Q: What does r2SCAN+rVV10 give for a surface Hf atom (bonded to 6 O, and to Cl of the adsorbate; 3.1 Å below the adsorbate-free surface's top heavy atom) beside intact adsorbed InCl3 on amorphous HfO₂ surface with OH at an areal density of 6.7 nm⁻² (surface coverage 0.84 nm⁻²) (remark: one small patch, and a learned potential made the glass)?
A: The shortest Hf–O bond length is 2.03 angstrom, the length of the longest hafnium–oxygen bond is 2.23 angstrom and the Hf(surface)-Cl(adsorbate) bond distance is 2.67 angstrom.